{"formula": "CaAg2S2 (10-11) surface", "sg": "P-3m1, trigonal", "case": "9.5 Å slab", "xc": "N12-SX", "VBM depth below vacuum [eV]": 5.03}
{"formula": "V3Al", "sg": "Cmmm, orthorhombic", "xc": "rMS-RPBEl", "remark": "doubtful: it includes the strain energy of another functional's geometry", "formation enthalpy [eV/atom]": -0.10}
{"formula": "MgPt7", "sg": "Fm-3m, cubic", "case": "Cu substitutional on Pt (next to 12 Pt), 1 of 28 replaced", "xc": "r2SCAN+SOC", "remark": "doubtful: it includes the strain energy of another functional's geometry", "substitutional energy [eV]": 0.00}
{"formula": "Cs2WOBr5", "sg": "I4mm, tetragonal", "xc": "r2SCAN meta-GGA", "cell parameter a [angstrom]": 7.495, "c [angstrom]": 10.96, "volumetric mass density [g/cc]": 4.665, "mean NN distance [angstrom]": 2.654, "average Br nearest-neighbor distance [angstrom]": 2.591}